compound & space group & functional & E_form [eV atom⁻¹] \\
\hline
In2GeSnO7 & Cm & PBE & -1.55 \\